HgTe2 [P3221]
functional: r2SCAN+rVV10
ρ: 7.84 g cm⁻³
E$_{hull}$ (compound itself excluded from the hull): 33 meV atom⁻¹
atomization energy per atom: 1.99 eV per atom

CaPtSn$_{2}$ [Immm], (101)-oriented surface
functional: r²SCAN
surface energy: 0.78 J/m²

BiRu2O6 [P-31m], (0001) surface
functional: r²SCAN
VBM depth below vacuum: 4.26 eV

Li$_{7}$Ag$_{32}$AuF$_{40}$ [P4]
functional: r²SCAN
atomic volume: 13.0 Å3/atom

Sc$_{2}$CuSi [I4$_{1}$md]
functional: r2SCAN+rVV10
ρ: 4.15 g cm⁻³
atomization energy per atom: 4.92 eV per atom
DOS(E$_{F}$): 0.558 per eV per atom

KCuZnTiSe$_{3}$S [Ama2]
functional: HSE
computed direct gap E$_{g}$^dir: 2.49 eV

CsMoSb [P6$_{3}$/m]
functional: r2SCAN+rVV10
formation enthalpy: -0.24 eV per atom

K3WS4 [Pnma], (010) surface
functional: r²SCAN
surface energy: 0.24 J/m²

Cu$_{2}$Sc$_{2}$O$_{5}$ [Pna2$_{1}$], (110)-oriented surface
functional: the study of adsorption in HSE06 (starting from r2SCAN's structures)
HSE06 adsorption energy of OH: 0.49 eV

Zr15Ag2Hg2Sb [R-3c], (10-11) surface
functional: r2SCAN+rVV10
surface energy: 1.96 J/m²

Ba$_{7}$CuFe$_{8}$As$_{16}$O$_{44}$ [Pm]
functional: r2SCAN+U
atomic volume: 16.1 Å3/atom

Na$_{2}$Au$_{3}$Si$_{4}$O$_{8}$ [P6/mmm]
functional: r²SCAN
atomic volume: 17.3 Å3/atom

Bi$_{4}$O$_{4}$Se$_{3}$ [Amm2]
functional: r2SCAN+rVV10
ρ: 8.78 g cm⁻³
E$_{hull}$ (compound itself excluded from the hull): 55 meV atom⁻¹
atomization energy per atom: 3.66 eV per atom

InO(OH) [Pmn2$_{1}$]
functional: the study of doping limits (r2SCAN, against HSE06's band edges)
n-type doping limit below the conduction band minimum: -0.38 eV

Li$_{8}$Hf$_{7}$N$_{12}$ [C2/m]
functional: HSE
computed E$_{g}$: 2.18 eV

Ca$_{5}$V$_{3}$O$_{13}$ [P6$_{3}$/m], (0001)-oriented surface, on: anion
functional: r2SCAN+U
adsorption energy of atomic hydrogen on a surface anion: -2.80 eV

Ir3S8 [R-3]
functional: r²SCAN
magnetic moment: 0.00 μ_B/atom

SrLa$_{2}$W$_{2}$ReN$_{9}$ [P-1]
functional: r²SCAN
ρ: 6.52 g cm⁻³
E$_{hull}$ (compound itself excluded from the hull): 47 meV atom⁻¹

HfZr$_{2}$C$_{2}$ [C2/c], (131)-oriented surface
functional: r²SCAN
surface energy: 1.90 J/m²

ThSiC2 [Pbca]
functional: r²SCAN
formation enthalpy: -0.12 eV per atom

Mg$_{24}$HgZn$_{7}$O$_{32}$ [P4/mmm]
functional: r²SCAN
computed E$_{g}$: 1.60 eV

CsZr$_{10}$O$_{4}$N$_{8}$ [P2/m]
functional: r²SCAN
ρ: 6.30 g cm⁻³
atomization energy per atom: 6.95 eV per atom
DOS(E$_{F}$): 0.145 per eV per atom

NiS [Cmcm]
functional: r²SCAN
magnetic moment: 0.00 μ_B/atom

Cs$_{2}$W$_{2}$O$_{7}$ [P-1], (001)-oriented surface
functional: r²SCAN
surface energy: 0.15 J/m²